Simulation summary

Task: estimate the r2SCAN+D3(BJ) result for ZrNb2WSe8 in Pmm2, no. 25.
Answer: theoretical band gap E_g 0.00 eV